According to r2SCAN, a self-trapped hole in Ca2ZrO4 in Pbam has a trapping energy of 0.45 eV, a level above valence band of 1.52 eV, a distortion energy of 1.07 eV and a hopping barrier of 0.06 eV.